PBE predicts that Er3Pd2Al3Si (P-62m) has a formation energy of -0.8 eV per atom.

r2SCAN gives Mo₉H (#119) a formation energy of 0.1 eV per atom.

r2SCAN gives BaMn₂As₂ (barium manganese arsenide) (#139) a formation energy of -1.0 eV per atom.

r2SCAN gives K₃N (potassium nitride) (#123) a formation energy of 0.4 eV per atom.

r2SCAN+rVV10 predicts that ScCo₂P (#225) has a formation energy of -0.5 eV per atom.

r2SCAN gives Sr2NiSbO6 (I4/m) a formation energy of -2.2 eV per atom.

r2SCAN predicts that K₄BaU₃O₁₂ (#229) has a formation energy of -3.0 eV per atom.

PBEsol gives Cu₃Ti₃S₈ (#166) a formation energy of -1.0 eV per atom.